First-principles data

Al2Mo3W2 (R-3m) by PET-OMat-S (machine-learned potential) => incompressibility 201 GPa
SrPd2As4 (I4/mmm) by PBEsol => incompressibility 80 GPa